First-principles data

Crystal; Symmetry; System; observed; Method; Remark; Result
fcc Cu; -; biaxially strained by +3% in the (110) plane, cell otherwise fixed; -; PET-OMAD-S (machine-learned potential); -; "E_strain 20.21 meV/atom; mean in-plane stress σ_∥ (positive = tensile) 8.816 GPa"
wurtzite MgO; -; -; MgO (rock-salt, Fm-3m): bulk modulus 167 GPa (extrapolated to the athermal limit); PET-OMAD-S (machine-learned potential); -; bulk modulus K 115 GPa
Y2ScInN4; R3m; +2.4% biaxial strain in the (11-20) plane, other dimensions held; -; PBEsol; -; computed E_gap 0.69 eV
hcp Ni; -; -; Ni (Fm-3m): Debye temperature 450 K (calorimetric, low-temperature limit); MEAM (force field); -; Debye temperature (elastic) 487.4 K
SrCo₂O₃; No. 65; NM calculation; -; PBE; -; cell volume per atom 13.2 Å^3/atom
Li₃PSeS₃; No. 40; -; -; LAK; doubtful: it includes the strain energy of another functional's geometry; total energy with respect to the Cm-ordered phase 3.001 meV/atom
WS₂; -; two-dimensional crystal, -1% in-plane biaxial strain; -; PBEsol; -; conduction band minimum below the vacuum level 3.54 eV
HfZrTi₂Mo₂N₆; No. 6; +2% isotropic strain within the (001) plane; -; r2SCAN; -; "D(E) averaged from about 0.4 eV below to about 0.4 eV above E_F 0.302 states/eV per atom; E_strain 11.64 meV/atom; mean in-plane stress σ_∥ (positive = tensile) 8.758 GPa"